DFT results

As substituting for Si at the (211) twin boundary in C11b MoSi2, solute swapped for a Si atom 3.4 Å from the plane of the boundary, one per 0.85 nm² of boundary area / r2SCAN meta-GGA (remark: not checked against measurements) / energy change on moving the solute from a substitutional site in bulk MoSi2 to the segregation site: 0.07 eV
Cu in place of Mo at the coincidence heterointerface of tetragonal MoSi2(110) and O-terminated trigonal α-quartz SiO2(0001), A = 1.59 nm² per solute, coincidence lattice of 9:7 surface meshes, azimuthal rotation 19°, SiO2 strained by 4.4% and 4% / RPBE (remark: not checked against measurements; an idealized interface, with no sites tried inside the SiO2; the partner has distorted) / solute binding energy at the most stable site relative to a substitutional site in bulk MoSi2, negative if bound: -3.02 eV